* RuIBr2 (Amm2): r²SCAN+rVV10 quadrupole coupling size (I) 1149 MHz, highest NQR line (I) 344 MHz